Sc2O2Se in I-4m2, no. 119 / GGA-PBE / conduction-band effective mass 0.27 m_e
FeCoC2 in Pmc2_1, no. 26, at the lattice parameters of FeCoB2 / GGA-PBE (remark: doubtful) / mean nearest-neighbor separation 1.843 Å / mean bond length between the C site and its 2 nearest neighbours 1.817 Å
Ba3B2As4 in P2_12_12_1, no. 19 / GGA-PBEsol / calculated energy gap 1.33 eV
Co3Al in Immm / GGA-PBE / average DOS within approximately ±0.2 eV of the Fermi level 0.974 states/eV per atom / average Fermi velocity 2.839 10⁵ m/s / spin polarization ratio near the Fermi energy -59.36 % / largest atomic spin magnetic moment 1.604 μ_B
AgAlSSe in R3m, no. 160 / GGA-PBE / lowest zone-center optical phonon frequency (negative if imaginary) 45.78 cm^-1
GaVC2 in Cm / PET-OMAD-S (machine-learned potential) / G_Hill 58.25 GPa / Young's modulus (Voigt–Reuss–Hill average) 156.8 GPa / VRH Poisson's ratio 0.346 / polycrystalline P-wave velocity 6.986 km/s / transverse sound velocity vt of the polycrystalline aggregate 3.390 km/s / Debye temperature derived from elastic moduli 497.5 K
RuCoNi in C2/m, +1.5% uniaxial strain along [010] / GGA-PBEsol / average DOS within approximately ±0.2 eV of the Fermi level 1.390 states/eV per atom / spin polarization ratio near the Fermi energy -16.64 % / largest atomic spin magnetic moment 1.368 μ_B / total energy per atom referenced to zero strain 2.292 meV atom⁻¹ / stress along the uniaxial loading direction (positive for tension) 4.103 GPa
SnSiO4 in C2, no. 5, +1% [001] uniaxial strain / MACE-MPA-0 (machine-learned potential) / total energy per atom referenced to zero strain 0.260 meV atom⁻¹ / stress along the uniaxial loading direction (positive for tension) 0.447 GPa
AuCu3Sn4 in C2/m, no. 12, +1.6% equibiaxial strain in (001) / GGA-PBEsol / V/N 19.7 Å³/atom
PbSc2B2O7 in R32, no. 155 / HSE03 / calculated energy gap 5.28 eV
Ga2AlP3 in Cmc2_1, no. 36, 33% unlike-species pairs, Cmc21 ordering / r2SCAN meta-GGA (remark: doubtful: it includes the strain energy of another functional's geometry) / ΔHf -0.58 eV/atom
WSiC2 in R3m, no. 160 / PET-OMat-S (machine-learned potential) (remark: without LO-TO splitting) / highest-frequency Γ mode without LO–TO splitting 760 cm^-1
Bi3Sb5 in R3m, no. 160 / PET-OMAD-S (machine-learned potential) / ΔHf 0.00 eV/atom
NiCu2Ag in P4/mmm, no. 123, at the lattice parameters of NiCu2Zn / WC / calculated energy gap 0.00 eV
CdI2-type magnesium bromide in P-3m1, no. 164, +1% biaxial strain parallel to (0001), zero out-of-plane strain / DFT-LDA (remark: doubtful; without LO-TO splitting) / highest-frequency Γ mode without LO–TO splitting 310 cm^-1
Pt3Cu in Pmmm, no. 47, +2.4% [001] uniaxial strain / DFT-LDA / average DOS within approximately ±0.2 eV of the Fermi level 1.354 states/eV per atom / average Fermi velocity 2.798 10⁵ m/s / total energy per atom referenced to zero strain 3.952 meV atom⁻¹ / stress along the uniaxial loading direction (positive for tension) 3.599 GPa